| crystal | space group | case | method | remark | result |
|---|---|---|---|---|---|
| monoclinic pentamolybdenum trisilicide (Mo5Si3) | C2/c | Mo-site Au (6-fold site), 1-in-20 replacement | r2SCAN meta-GGA | - | electronic DOS in a window of about ±0.4 eV centered on the Fermi energy 0.623 states/eV per atom |
| orthorhombic W8Ge2GaSi13 | Imm2 | dopants far apart | mBEEF | - | electronic DOS in a window of about ±0.4 eV centered on the Fermi energy 0.197 states/eV per atom |
| rhombohedral Pd3Pb2Se2 | R-3m | neutral Se vacancy defect, 28-atom supercell | HSE06 hybrid DFT | - | electronic DOS in a window of about ±0.4 eV centered on the Fermi energy 0.263 states/eV per atom |
| HfNbPtS6 | P3m1 | - | r2SCAN+D3(BJ) | - | electronic DOS in a window of about ±0.4 eV centered on the Fermi energy 0.234 states/eV per atom |
| orthorhombic Ti4Fe3Ni | Pmmm | Ti-site Zr (next to 8 Fe), 1-in-16 replacement | HSE06 hybrid DFT | - | electronic DOS in a window of about ±0.4 eV centered on the Fermi energy 0.501 states/eV per atom |
| trigonal FeNi2 | P-3m1 | - | OFR2 | - | electronic DOS in a window of about ±0.4 eV centered on the Fermi energy 0.985 states/eV per atom; spin polarisation in the vicinity of the Fermi level -55.91 %; maximum local spin moment 2.618 Bohr magnetons |
| monoclinic Fe10SnPb | C2/m | - | r2SCAN meta-GGA | - | electronic DOS in a window of about ±0.4 eV centered on the Fermi energy 0.627 states/eV per atom; spin polarisation in the vicinity of the Fermi level -44.38 %; maximum local spin moment 2.769 Bohr magnetons |
| Mg2Sc3Cu | P4/mmm | Ag substituting for Mg, 1 in 8 | HSE06 hybrid DFT | - | electronic DOS in a window of about ±0.4 eV centered on the Fermi energy 0.586 states/eV per atom |
| monoclinic Si6GeSn5 | Cm | neutral Si vacancy defect (site 4 of 6), 36-atom supercell | DFT (PBEsol) | - | electronic DOS in a window of about ±0.4 eV centered on the Fermi energy 0.224 states/eV per atom |
| Ti6Ga2As | P-62m | Li substituting for Ga, 25% Li | optPBE-vdW | - | electronic DOS in a window of about ±0.4 eV centered on the Fermi energy 1.099 states/eV per atom |
| Ti6InBi | Pm-3 | neutral In vacancy, 32-atom cell | HSE06 hybrid DFT | - | electronic DOS in a window of about ±0.4 eV centered on the Fermi energy 1.126 states/eV per atom |
| rocksalt cadmium selenide | - | Se-site Si, 1-in-16 replacement | TM | doubtful: the average over energy may be far from the value at the Fermi level itself, and can even change the other way | electronic DOS in a window of about ±0.4 eV centered on the Fermi energy 0.262 states/eV per atom |